Simulation summary

## Mo8Ru [I4/mmm]
WC results
density of states within about 0.2 eV of the Fermi level: 0.963 states/eV per atom